Simulation summary

a-HfNbZrOx (Hf:Nb:Zr = 55:40:5) was studied in r2SCAN with HSE06's shift (remark: a learned potential made the glass), where its theoretical Eg (Tauc) equals 4.289 eV and its n(633 nm) equals 2.189.